crystal, symmetry, case, expt., theory, remark, mean electron mass [m_e]
monoclinic ordered AgTa₀.₅Nb₀.₅O₃, C2, -, -, r2SCAN, -, 0.82
CrSi2, P6422, -, "electron mass 7 m_e (C40, density-of-states, approximate)", PBE, -, 0.85
monoclinic InAg₇O₄, P2/m, -, -, PBE, doubtful: the gap is so narrow that the bands may be inverted, 0.78
antifluorite Li₂Te, Fm3̄m, -, -, r2SCAN+D3(BJ), -, 0.35
willemite-II Si₃N₄, -, +0.5% biaxial strain in the (111) plane, "Si3N4 (amorphous): electron mass 0.5 m_e (film, approximate value)", GFN1-xTB (tight binding), -, 0.69
tetragonal BaPbF₄, P4/nmm, -, -, LDA, -, 0.59
ordered In₀.₅Ga₀.₅S, -, "2D slab, -1% biaxial strain in its plane", -, WC, -, 0.22
monoclinic ordered Al₀.₅Ga₁.₅O₃, Cm, "+2% biaxial strain in the (010) plane, other dimensions held", -, TPSS, -, 0.26
orthorhombic GaAl₂N₃, Immm, "+1.6% uniaxial strain along [100], other dimensions held", -, PBEsol, -, 0.37
orthorhombic ordered Ge₀.₅Si₀.₅O₂, Imm2, at 7.5 GPa, -, LDA, -, 0.90
orthorhombic B₇N₂P₃As₂, Imm2, -, -, SCAN, -, 0.32
trigonal PbZnSSe, P3m1, +1.5% uniaxial strain along [1-100], -, r2SCAN+D3(BJ), -, 0.13
orthorhombic Sb₂Te₃, Pnma, -, -, BLYP+D3(BJ), -, 0.10
InScAlN3, Cm, on the lattice of InGaAlN3, -, PBE, -, 0.29
orthorhombic NaBF₄, -, -, -, LDA, -, 0.62
orthorhombic Na₃AgS₂, Ibam, +1% biaxial strain in the (001) plane, -, RPBE, -, 0.37